crystal	space group	case	theory	result
Mg₂YAg	Cmcm, orthorhombic	-	HSE06	electronic DOS in a window of about ±0.4 eV centered on the Fermi energy 0.517 states/eV per atom
WMoRh2	Pmm2	neutral W vacancy, 32-atom cell	WC	electronic DOS in a window of about ±0.4 eV centered on the Fermi energy 0.861 states/eV per atom
Zr8Cu2GaPd	P422	-	PBEsol	electronic DOS in a window of about ±0.4 eV centered on the Fermi energy 1.203 states/eV per atom; mixing energy relative to Zr₄CuGa and Zr₄CuPd in the I422 structure 16.14 meV/atom
MgZnAl	P31m, trigonal	neutral Zn vacancy (next to 6 Al and 3 Mg), calculated in a cell of 27 atoms	optB88-vdW	electronic DOS in a window of about ±0.4 eV centered on the Fermi energy 0.359 states/eV per atom